Calculations on trigonal AgNa2Cl3 (P-3m1, #164) with HSE06 yield an electron effective mass of 0.40 m_e.
With PBEsol, we obtain for tetragonal Hf2ZrNi4As4 (I-42m, #121) (remark: doubtful) an electron effective mass of 0.57 m_e.
Calculations on hexagonal WO3 (P6/mmm) (+2% biaxial strain in the (11-20) plane, other dimensions held) with LAK yield an electron effective mass of 0.31 m_e. Experiment gives unstrained WO3 (P21/c) an electron mass of 0.9 m_e (298 K, approximate value).
Calculations on cubic Xe (Im-3m, #229) with rVV10 yield an electron effective mass of 0.36 m_e.
Calculations on rhombohedral S (R-3, #148) (+1.5% equibiaxial strain in (0001)) with r2SCAN (remark: doubtful) yield an electron effective mass of 1.32 m_e.
Calculations on rhombohedral Ga2AlB2N5 (R3m, #160) (at a pressure of 3 GPa) with LAK yield an electron effective mass of 0.44 m_e.
With r2SCAN, we obtain for rhombohedral NiLi2Mn2O6 (R3, #146) (remark: doubtful) an electron effective mass of 4.63 m_e.
With r2SCAN, we obtain for moganite (SiO2) an electron effective mass of 0.50 m_e. Measurements on SiO2 (amorphous) find an electron mass of 0.5 m_e (film, tunnelling effective mass, thermally grown thin oxide, Fowler-Nordheim tunnelling).